[r2SCAN+U] triclinic radium titanium tantalum oxide (Ra3TiTa2O9) in P-1: me* = 0.71 m₀
[DFT-r2SCAN] orthorhombic Be2Na2Si3O9 in Pnma: me* = 0.52 m₀
[r2SCAN+U] orthorhombic magnesium titanium oxide (MgTi2O4) in Imma: me* = 6.10 m₀
[DFT-r2SCAN] trigonal calcium magnesium tin fluoride (CaMgSnF6) in P312: me* = 0.86 m₀